Formula  Symmetry  Case  Method  Remark  Result
Ta2N  R-3m, rhombohedral  -  LDA  -  DOS within ~0.4 eV of E_F 0.576 states/eV per atom
ZnCdO2  P4/mmm, tetragonal  -  GGA-PBE  doubtful  DOS within ~0.4 eV of E_F 0.037 states/eV per atom
Pd2PtMnFe4  Pmmm, orthorhombic  (1+1) SL  GGA-PBEsol  doubtful  DOS within ~0.4 eV of E_F 1.218 states/eV per atom
SnAlZr3Hf3  R3, rhombohedral  (1+1) SL  r²SCAN  -  DOS within ~0.4 eV of E_F 1.099 states/eV per atom
LiMg  P-3m1  4 + 4 superlattice  LAK  -  DOS within ~0.4 eV of E_F 0.373 states/eV per atom
CdZnS2  P4/mmm, tetragonal  (1+1) SL  GGA-PBEsol  -  DOS within ~0.4 eV of E_F 0.128 states/eV per atom
A15 SnNb3  Pm-3n, cubic  -  GGA-PBEsol  doubtful  DOS within ~0.4 eV of E_F 1.075 states/eV per atom
RhNiPt3CoFe2  Pmm2, orthorhombic  (1+1) SL  GGA-PBE  -  DOS within ~0.4 eV of E_F 0.912 states/eV per atom; degree of spin polarisation around E_F -24.55 %; highest spin magnetic moment among all atomic sites 3.091 μB
HfVO4  I-4m2  -  r²SCAN  doubtful  DOS within ~0.4 eV of E_F 0.428 states/eV per atom; degree of spin polarisation around E_F 99.76 %
Nb2CN  R-3m, rhombohedral  -  r²SCAN  -  DOS within ~0.4 eV of E_F 0.440 states/eV per atom
WN  P63/mmc, hexagonal  -  BLYP  -  DOS within ~0.4 eV of E_F 0.333 states/eV per atom
Ni2YLaC4  Pmm2, orthorhombic  (1+1) SL  r2SCAN+rVV10  -  DOS within ~0.4 eV of E_F 0.340 states/eV per atom
HfTiTa2N4  P2/m  -  r²SCAN  -  DOS within ~0.4 eV of E_F 0.390 states/eV per atom
SrPd2AsSb  I4mm  -  GGA-PBE  -  DOS within ~0.4 eV of E_F 0.421 states/eV per atom
VWN2  Pmma, orthorhombic  -  GGA-PBE  -  DOS within ~0.4 eV of E_F 0.483 states/eV per atom
ScN  Fm-3m, cubic  -  GGA-PBE  -  DOS within ~0.4 eV of E_F 0.038 states/eV per atom